| Formula | Case | Theory | Remark | Reaction energy relative to the separated reactants [eV] |
|---|---|---|---|---|
| otherwise hydrogen-covered (0001) face of 4H-SiC with bilayer steps | reaction SiHCl(g) → SiHCl* (addition to dangling bonds; the Si atom bridges the two sites) at an atom of a step's edge and a top atom bonded to it (bare C and bare Si), 2.62 nm² simulation cell | RPBE//r2SCAN+rVV10 | not checked against measurements | -2.20 |